DFT results

formula; case; theory; remark; result
bare m-HfO₂(1̄11) surface; "C atom (in C2H6N; bonded to 3 H and N; C-N 1.45 Å) of reacted SiMe2(NMe2)2 (split into C4H12NSi (on Hf and O) and C2H6N (on Hf)), adsorbed at an areal density of 0.76/nm²"; r²SCAN ΔSCF on r²SCAN+rVV10 geometries; "not checked against measurements; other products may be lower"; "C 1s CLS (ref.: C bonded to 3 H and 1 N in BDMADMS gas) -0.57 eV; initial-state contribution to the C 1s core-level shift relative to C bonded to 3 H and N in gas-phase SiMe2(NMe2)2 0.85 eV; C 1s core-level shift due to final-state relaxation (reference: carbon attached to 3 H and one N in an isolated SiMe2(NMe2)2 molecule) -1.42 eV"
bare Si(100), with buckled dimers (p(2×2)); "C atom (in CH3Al; bonded to 3 H and Al) of reacted AlHMe2 (split into CH4Al (on Si) and CH3 (on Si)), coverage 0.85 per nm²"; PBEsol ΔSCF on r²SCAN+rVV10 geometries; "not checked against measurements; other products may be lower"; core-level C 1s binding-energy shift (relative to C bonded to 3 H and Al in gaseous AlHMe2) -0.97 eV